formula; case; functional; remark; segregation energy relative to the film center (negative = favorable) [eV per Al]
a free-standing (110) film of 6 cation layers cut from rutile (P42/mnm) SnO2; 2×1 cell, bare, doped with 2 Al for Sn and 1 O vacancy per 43 Å² cell, dopants in the outermost cation layer; LDA on r2SCAN+rVV10 geometries; the same calculation in r2SCAN+rVV10 missed its lab check; -0.167
vacuum-separated HfO₂ (111) slab containing 6 cation planes and constructed from the non-centrosymmetric orthorhombic structure (space group Pca2_1); P along [001], 1×2 supercell, 2 each of OH⁻ on the (+) polar surface and H⁺ on the (−) polar surface, Hf-site doping with 2 Al plus 1 O vacancy per 90 Å² supercell, Al in cation layer 1 counted from the (+) surface; LDA on r2SCAN+rVV10 geometries; "the same calculation in r2SCAN+rVV10 missed its lab check; includes a lasting rearrangement of the host"; -1.246
free-standing slab model of the anatase (I41/amd) TiO₂ (101) surface containing 6 cation layers; Al,F co-doped 2×1 cell, 1 Al on Ti and 1 F on O per 39 Å² cell, bare, dopants in the outermost cation layer; one-shot HSE06 on r2SCAN+rVV10 orbitals and geometries; the same calculation in r2SCAN+rVV10 missed its lab check; -0.235